Within r²SCAN, Ir12Fe3Mo in P4/mmm is found to have a mean atoms-in-molecules (AIM) basin volume for Mo of 11.2 Å3, a mean atoms-in-molecules (AIM) basin volume for Fe of 9.1 Å3 and a mean atoms-in-molecules (AIM) basin volume for Ir of 15.4 Å3. Ir4Ca2Ge3As in P-4m2 was studied in r²SCAN, where its ratio of absorption cross-section to particle volume for a small sphere suspended in water at wavelengths of 400 to 700 nm equals 21 μm²/μm³ and its ratio of absorption cross-section to particle volume for a small sphere suspended in water at wavelengths of 700 to 1350 nm equals 5.5 μm²/μm³. Within r²SCAN, Ag4Sc in I4/mmm is found to have a spectral width of the hyperbolic regime of 0.00 eV and an average interband ε₂ between 800 and 2500 nm of 33. ZrCa6O8 in Fm-3m was studied in r²SCAN, where its per-atom electron population of the occupied Zr(4d) states equals 1.9, its mean energy of the filled zirconium 4d states measured from the valence band edge equals -2.19 eV, its per-atom electron population of the occupied O(2p) states equals 5.3 and its mean energy of the filled oxygen 2p states measured from the valence band edge equals -1.15 eV. Within r²SCAN, Zr3Sr2O8 in C2/m is found to have a valence-band separation E_v1 − E_v2 of 0.07 eV. Within r2SCAN+rVV10, Au2Ba3 in R-3m is found to have an intensity reflection coefficient at 450 nm of 72 %, an intensity reflection coefficient at 550 nm of 68 %, an intensity reflection coefficient at 633 nm of 68 % and an intensity reflection coefficient at 650 nm of 68 %. Within r2SCAN+rVV10, Bi2PtY5 in Pnma is found to have an elastic tensor component C44 of 52.2 GPa, an elastic tensor component C55 of 28.4 GPa and an elastic tensor component C66 of 42.2 GPa. Within r²SCAN, Sc6HfIn in P4/mmm is found to have an intensity reflection coefficient at 450 nm of 46 %, an intensity reflection coefficient at 550 nm of 53 %, an intensity reflection coefficient at 633 nm of 55 % and an intensity reflection coefficient at 650 nm of 55 %. Bi2O3 in P-3m1 was studied in HSE, where its calculated smallest valence-to-conduction band separation at the same k-point equals 2.43 eV, its calculated band gap with SOC equals 1.64 eV and its calculated lowest direct energy gap with spin–orbit effects equals 2.11 eV. Measurements on Bi2O3 (α, monoclinic, P21/c) find a band gap of 2.8 eV. Measurements on Bi2O3 (β, tetragonal, P-421c) find a band gap of 2.58 eV. IrZr6Se2 in P-62m was studied in r²SCAN, where its zz component of the Se electric-field-gradient tensor in its principal axis system equals -4.72 ×10²¹ V/m² and its Se-site field-gradient asymmetry parameter equals 0.00. Within r²SCAN, Sc2Y in Cmcm is found to have a zz component of the Y electric-field-gradient tensor in its principal axis system of 1.20 ×10²¹ V/m² and an Y-site field-gradient asymmetry parameter of 0.68. Within HSE, Sr3BO3P in P63/mmc is found to have a calculated bandgap of 2.91 eV.